Simulation summary

* CsSnBrCl2 (I4/mcm): r2SCAN+rVV10 shifted to the HSE06 gap computed excess of the optical onset over the energy gap 0.04 eV, E_onset (direct absorption, α = 10/μm) 2.32 eV, α at 589 nm (direct transitions only) 7.7 per μm, maximum theoretical PV efficiency for a 0.5-micrometer-thick absorber (direct absorption only) 30.8 %
* MgMn3CrO8 (Cm): r2SCAN+U shifted to the HSE06 gap computed excess of the optical onset over the energy gap 0.32 eV, E_onset (direct absorption, α = 10/μm) 3.44 eV, α at 589 nm (direct transitions only) 0.00 per μm, maximum theoretical PV efficiency for a 0.5-micrometer-thick absorber (direct absorption only) 6.9 %
* PbEuTe2 (P4/mmm): r2SCAN+rVV10 shifted to the HSE06 gap computed excess of the optical onset over the energy gap 0.21 eV, E_onset (direct absorption, α = 10/μm) 1.69 eV, α at 589 nm (direct transitions only) 20 per μm, maximum theoretical PV efficiency for a 0.5-micrometer-thick absorber (direct absorption only) 26.8 %
* W2MoTe2Se4 (P-6m2): r2SCAN+rVV10 shifted to the HSE06 gap computed excess of the optical onset over the energy gap 0.48 eV, E_onset (direct absorption, α = 10/μm) 1.74 eV, α at 589 nm (direct transitions only) 21 per μm, maximum theoretical PV efficiency for a 0.5-micrometer-thick absorber (direct absorption only) 20.3 %
* BaYCo4O7 (Y-114) (Cc): r2SCAN+U shifted to the HSE06 gap computed excess of the optical onset over the energy gap 0.05 eV, E_onset (direct absorption, α = 10/μm) 3.23 eV, α at 589 nm (direct transitions only) 3.0 per μm, maximum theoretical PV efficiency for a 0.5-micrometer-thick absorber (direct absorption only) 20.6 %
* Ca2ZnHfS5 (Cmc21): r2SCAN shifted to the HSE06 gap computed excess of the optical onset over the energy gap 0.50 eV, E_onset (direct absorption, α = 10/μm) 3.80 eV, α at 589 nm (direct transitions only) 0.0099 per μm, maximum theoretical PV efficiency for a 0.5-micrometer-thick absorber (direct absorption only) 11.1 %
* BaSrZnP2 (Cmc21): r2SCAN+rVV10 shifted to the HSE06 gap computed excess of the optical onset over the energy gap 0.35 eV, E_onset (direct absorption, α = 10/μm) 2.41 eV, α at 589 nm (direct transitions only) 4.4 per μm, maximum theoretical PV efficiency for a 0.5-micrometer-thick absorber (direct absorption only) 22.4 %
* NaAg5Cl12 (P-1): r2SCAN+rVV10 shifted to the HSE06 gap computed excess of the optical onset over the energy gap 0.02 eV, E_onset (direct absorption, α = 10/μm) 0.68 eV, α at 589 nm (direct transitions only) 16 per μm, maximum theoretical PV efficiency for a 0.5-micrometer-thick absorber (direct absorption only) 21.3 %
* CdZn2AsI3 (Pm): r2SCAN+rVV10 shifted to the HSE06 gap computed excess of the optical onset over the energy gap 0.11 eV, E_onset (direct absorption, α = 10/μm) 3.34 eV, α at 589 nm (direct transitions only) 0.00 per μm, maximum theoretical PV efficiency for a 0.5-micrometer-thick absorber (direct absorption only) 13.4 %
* Rb5Nb2S4Br9 (Immm): r2SCAN+rVV10 shifted to the HSE06 gap computed excess of the optical onset over the energy gap 0.55 eV, E_onset (direct absorption, α = 10/μm) 3.84 eV, α at 589 nm (direct transitions only) 0.00 per μm, maximum theoretical PV efficiency for a 0.5-micrometer-thick absorber (direct absorption only) 2.5 %
* AgBiSnS4 (Imma): r2SCAN+rVV10 shifted to the HSE06 gap computed excess of the optical onset over the energy gap 0.91 eV, E_onset (direct absorption, α = 10/μm) 2.10 eV, α at 589 nm (direct transitions only) 10 per μm, maximum theoretical PV efficiency for a 0.5-micrometer-thick absorber (direct absorption only) 10.2 %
* Rb2PbRhCl8 (P-1): r2SCAN+rVV10 shifted to the HSE06 gap computed excess of the optical onset over the energy gap 0.11 eV, E_onset (direct absorption, α = 10/μm) 0.87 eV, α at 589 nm (direct transitions only) 2.8 per μm, maximum theoretical PV efficiency for a 0.5-micrometer-thick absorber (direct absorption only) 20.1 %
* CaLa2BiO6 (R3): r2SCAN shifted to the HSE06 gap computed excess of the optical onset over the energy gap 0.10 eV, E_onset (direct absorption, α = 10/μm) 1.30 eV, α at 589 nm (direct transitions only) 0.00 per μm, maximum theoretical PV efficiency for a 0.5-micrometer-thick absorber (direct absorption only) 6.3 %
* Rb4Nd3SmSe8 (R-3m): r2SCAN+rVV10 shifted to the HSE06 gap (remark: 4f levels left out) computed excess of the optical onset over the energy gap 0.56 eV, E_onset (direct absorption, α = 10/μm) 3.31 eV, α at 589 nm (direct transitions only) 0.00 per μm, maximum theoretical PV efficiency for a 0.5-micrometer-thick absorber (direct absorption only) 2.4 %
* Li2TlBiBr6 (R-3): r2SCAN shifted to the HSE06 gap with spin–orbit coupling computed excess of the optical onset over the energy gap 0.05 eV, E_onset (direct absorption, α = 10/μm) 3.04 eV, α at 589 nm (direct transitions only) 0.00 per μm, maximum theoretical PV efficiency for a 0.5-micrometer-thick absorber (direct absorption only) 12.3 %
* Rb5AuPoO2 (P4/mmm): r2SCAN+rVV10 shifted to the HSE06 gap computed excess of the optical onset over the energy gap 0.54 eV, E_onset (direct absorption, α = 10/μm) 3.63 eV, α at 589 nm (direct transitions only) 0.00 per μm, maximum theoretical PV efficiency for a 0.5-micrometer-thick absorber (direct absorption only) 5.8 %
* Li2YZrF8 (I-4): r2SCAN shifted to the HSE06 gap computed excess of the optical onset over the energy gap 0.06 eV, E_onset (direct absorption, α = 10/μm) 10.09 eV, α at 589 nm (direct transitions only) 0.00 per μm, maximum theoretical PV efficiency for a 0.5-micrometer-thick absorber (direct absorption only) 1.8 %
* TlGeVBr6 (P312): r2SCAN+U+rVV10 shifted to the HSE06 gap computed excess of the optical onset over the energy gap 0.05 eV, E_onset (direct absorption, α = 10/μm) 1.62 eV, α at 589 nm (direct transitions only) 2.5 per μm, maximum theoretical PV efficiency for a 0.5-micrometer-thick absorber (direct absorption only) 28.1 %
* PbMnCl5 (C2/c): r2SCAN+U+rVV10 shifted to the HSE06 gap computed excess of the optical onset over the energy gap 0.34 eV, E_onset (direct absorption, α = 10/μm) 2.98 eV, α at 589 nm (direct transitions only) 0.00 per μm, maximum theoretical PV efficiency for a 0.5-micrometer-thick absorber (direct absorption only) 12.5 %
* K5CuO2Se (P4/mmm): r2SCAN+rVV10 shifted to the HSE06 gap computed excess of the optical onset over the energy gap 0.41 eV, E_onset (direct absorption, α = 10/μm) 4.15 eV, α at 589 nm (direct transitions only) 0.00 per μm, maximum theoretical PV efficiency for a 0.5-micrometer-thick absorber (direct absorption only) 2.8 %
* Cu2ZnSiSeS3 (Cm): r2SCAN shifted to the HSE06 gap computed excess of the optical onset over the energy gap 0.10 eV, E_onset (direct absorption, α = 10/μm) 3.41 eV, α at 589 nm (direct transitions only) 0.00 per μm, maximum theoretical PV efficiency for a 0.5-micrometer-thick absorber (direct absorption only) 13.5 %
* AgMnF6 (I4/mmm): r2SCAN+U shifted to the HSE06 gap computed excess of the optical onset over the energy gap 0.28 eV, E_onset (direct absorption, α = 10/μm) 2.68 eV, α at 589 nm (direct transitions only) 0.00 per μm, maximum theoretical PV efficiency for a 0.5-micrometer-thick absorber (direct absorption only) 15.5 %
* RbKPoSe4 (Cm): r2SCAN+rVV10 shifted to the HSE06 gap computed excess of the optical onset over the energy gap 0.29 eV, E_onset (direct absorption, α = 10/μm) 2.18 eV, α at 589 nm (direct transitions only) 7.7 per μm, maximum theoretical PV efficiency for a 0.5-micrometer-thick absorber (direct absorption only) 21.3 %
* Mg5MnSe6 (C2/m): r2SCAN shifted to the HSE06 gap computed excess of the optical onset over the energy gap 0.68 eV, E_onset (direct absorption, α = 10/μm) 3.83 eV, α at 589 nm (direct transitions only) 0.00 per μm, maximum theoretical PV efficiency for a 0.5-micrometer-thick absorber (direct absorption only) 2.6 %
* C32H22CuF2N6S4 (C2/m): r2SCAN+rVV10 shifted to the HSE06 gap computed excess of the optical onset over the energy gap 0.60 eV, E_onset (direct absorption, α = 10/μm) 3.06 eV, α at 589 nm (direct transitions only) 0.0087 per μm, maximum theoretical PV efficiency for a 0.5-micrometer-thick absorber (direct absorption only) 8.6 %
* C8H9I3O2Te (P-1): r2SCAN+rVV10 shifted to the HSE06 gap computed excess of the optical onset over the energy gap 0.16 eV, E_onset (direct absorption, α = 10/μm) 2.41 eV, α at 589 nm (direct transitions only) 0.00 per μm, maximum theoretical PV efficiency for a 0.5-micrometer-thick absorber (direct absorption only) 13.9 %
* FeMo6Se8 (P1): r2SCAN shifted to the HSE06 gap computed excess of the optical onset over the energy gap 0.10 eV, E_onset (direct absorption, α = 10/μm) 0.63 eV, α at 589 nm (direct transitions only) 24 per μm, maximum theoretical PV efficiency for a 0.5-micrometer-thick absorber (direct absorption only) 9.7 %
* Rb2SmYTe4 (P2/m): r2SCAN+rVV10 shifted to the HSE06 gap (remark: 4f levels left out) computed excess of the optical onset over the energy gap 0.82 eV, E_onset (direct absorption, α = 10/μm) 2.87 eV, α at 589 nm (direct transitions only) 0.052 per μm, maximum theoretical PV efficiency for a 0.5-micrometer-thick absorber (direct absorption only) 7.1 %
* RbHgClF2 (P4/mmm): r2SCAN shifted to the HSE06 gap computed excess of the optical onset over the energy gap 2.13 eV, E_onset (direct absorption, α = 10/μm) 4.49 eV, α at 589 nm (direct transitions only) 0.00 per μm, maximum theoretical PV efficiency for a 0.5-micrometer-thick absorber (direct absorption only) 0.1 %
* RbSiSe3 (P-1): r2SCAN+rVV10 shifted to the HSE06 gap computed excess of the optical onset over the energy gap 0.19 eV, E_onset (direct absorption, α = 10/μm) 2.68 eV, α at 589 nm (direct transitions only) 0.00 per μm, maximum theoretical PV efficiency for a 0.5-micrometer-thick absorber (direct absorption only) 10.5 %
* Rb4KCu3F12 (I4/mmm): r2SCAN shifted to the HSE06 gap computed excess of the optical onset over the energy gap 0.00 eV, E_onset (direct absorption, α = 10/μm) 1.98 eV, maximum theoretical PV efficiency for a 0.5-micrometer-thick absorber (direct absorption only) 23.9 %
* Nb3W(PO4)6 (R3): r2SCAN+U shifted to the HSE06 gap computed excess of the optical onset over the energy gap 0.06 eV, E_onset (direct absorption, α = 10/μm) 3.61 eV, α at 589 nm (direct transitions only) 0.00 per μm, maximum theoretical PV efficiency for a 0.5-micrometer-thick absorber (direct absorption only) 11.5 %